Q: What does PBEsol on HSE06 geometries give for the Na_C defect in cubic C [Fd-3m] (charge -1, spin 1, about C2v symmetry, nucleus: Na with 12 C at 1.87 to 2.57 Å, part of the defect, 1.87 Å from the atom with the most spin) (remark: not a gapped ground state in this method)?
A: The ²³Na NQCC is -0.67 MHz and the ∫(ρ↑ − ρ↓) dV over the atom's Voronoi cell is 0.107 electrons.

Q: What does r2SCAN on HSE06 geometries give for Na on Al's site in wurtzite AlN [P63mc] (charge +2, spin 1, about C3v symmetry, nucleus: Na with 4 N at 2.21 to 2.28 Å, part of the defect, 2.21 Å from the atom with the most spin) (remark: the ground state is unsure; may be spin-contaminated)?
A: The ²³Na NQCC is 0.57 MHz and the ∫(ρ↑ − ρ↓) dV over the atom's Voronoi cell is 0.075 electrons.